Calculated properties

PBEsol on HSE06 geometries run on zircon-type hafnium silicate, vanadium substituting for hafnium, charge -1, spin 1, about Cs symmetry, nucleus: V with 7 O at 2.01 to 2.28 Å, part of the defect and with the most spin (remark: not checked against measurements) finished: ⁵¹V quadrupolar coupling constant = 8.56 MHz
r2SCAN+rVV10 run on β-Si3N4(0001) with 6.0 OH and 6.0 NH per nm², band of the symmetric C-H stretch of CH3 bonded to N (6 modes per cell) at the reacting site after the step O-H* + Hf(NMe2)4 → O-Hf(NMe2)3* + HNMe2, 1.5 nm² cell (remark: not checked against measurements; the product may have lower forms) finished: surface-normal component of the infrared intensity per cell = 75 km/mol